Simulation summary

[r²SCAN] AgBiCr₄O₁₄ (I4): density ρ = 4.24 g/cm^3, E_compound − E_competing phases = -1 meV/atom, atomization energy per atom = 4.54 eV atom⁻¹
[r2SCAN+rVV10] BeCO₃ (P6₃/m): density ρ = 2.07 g/cm^3, atomization energy per atom = 5.92 eV atom⁻¹
[r²SCAN] Th6Pd16Al7 (Fm-3m): density ρ = 10.26 g/cm^3, E_compound − E_competing phases = 39 meV/atom, atomization energy per atom = 5.24 eV atom⁻¹, density of states at the Fermi level = 0.47 per eV per atom
[r²SCAN] Zr24GeO47 (P1): density ρ = 5.82 g/cm^3, E_compound − E_competing phases = 71 meV/atom, atomization energy per atom = 7.41 eV atom⁻¹
[r²SCAN] Zn₁₂As₇Te₂ (C2/m): density ρ = 5.61 g/cm^3, E_compound − E_competing phases = 68 meV/atom, atomization energy per atom = 2.23 eV atom⁻¹, density of states at the Fermi level = 0.18 per eV per atom
[r²SCAN] Pr₇Ni₃ (P6₃mc): density ρ = 6.96 g/cm^3, E_compound − E_competing phases = 6 meV/atom, density of states at the Fermi level = 1.00 per eV per atom
[r2SCAN+rVV10] K₂Nd₁₈Te₂₁ (C2/m): density ρ = 6.42 g/cm^3, E_compound − E_competing phases = 19 meV/atom, density of states at the Fermi level = 0.46 per eV per atom
[r²SCAN] Na₂Hf₂Al₆C₇ (P-3m1): density ρ = 4.71 g/cm^3, E_compound − E_competing phases = 94 meV/atom, atomization energy per atom = 5.58 eV atom⁻¹, density of states at the Fermi level = 0.24 per eV per atom
[r2SCAN+rVV10] Ba2La8Al2Sb2O3 (I4/mmm): density ρ = 6.02 g/cm^3, E_compound − E_competing phases = 20 meV/atom, atomization energy per atom = 5.14 eV atom⁻¹
[r2SCAN+rVV10] TlGa₃(BO₃)₄ (P2₁/c): density ρ = 5.85 g/cm^3, E_compound − E_competing phases = 32 meV/atom, atomization energy per atom = 5.76 eV atom⁻¹
[r²SCAN] Na₂Ga₂O(BO₃)₂ (P-31c): density ρ = 3.33 g/cm^3, E_compound − E_competing phases = 30 meV/atom, atomization energy per atom = 5.37 eV atom⁻¹
[r2SCAN+rVV10] K₇Hg₄TlTe₄ (P-43m): density ρ = 5.47 g/cm^3, atomization energy per atom = 2.18 eV atom⁻¹